Calculations on tricarbonyl(trimethylenemethane)ruthenium adsorbed on (101)-oriented α-cristobalite SiO2 capped with 4.9 NH2 per nm² of surface (1.63 nm² cell) with ωB97M-V//r2SCAN+rVV10 (remark: not checked against measurements; the slab has a lower form; the surface is metastable, as it has a lower form) yield an adsorption energy for molecular (undissociated) adsorption, negative if favorable of -0.60 eV.